Calculations on chromium(III) chloride (CrCl3) (space group Pm-3m, No. 221) (on the lattice of MoCl3) with LAK yield a maximum local spin moment of 2.893 μB. As measured, unstrained CrCl3 (hexagonal) has an ordered moment of 2.7 μB (for Cr, neutron diffraction).

Calculations on C16Co2F24Se8 (space group P-1, No. 2) (on the lattice of C16Co2F24S8) with PBEsol+SOC yield a maximum local spin moment of 0.014 μB.

With vdW-DF-cx, we obtain for MoGaOF2 (space group P4/mmm, No. 123) (remark: doubtful) a maximum local spin moment of 0.001 μB.

Calculations on Mg2CrTaN4 (space group P2/m) with r2SCAN yield a maximum local spin moment of 2.685 μB.

Calculations on FeMoS4Cl (space group P4/nmm, No. 129) with vdW-DF2 yield a maximum local spin moment of 3.029 μB.

With r2SCAN, we obtain for ErOH (space group F-43m, No. 216) a maximum local spin moment of 2.885 μB.

Calculations on Cs3MoO8 (space group I-42m, No. 121) with HSE06 yield a maximum local spin moment of 0.928 μB and an optical transition energy (median) of 11.74 eV.

Calculations on Zn4MnSe4Te (space group I-4, No. 82) with LDA yield a maximum local spin moment of 4.107 μB, a magnetocrystalline anisotropy energy (positive for an easy axis) of 0.001 meV/atom, a MAE per unit volume (positive for easy-axis anisotropy) of 0.007 MJ/m³ and an orbital contribution to the magnetic moment of the most magnetic element of 0.023 μB.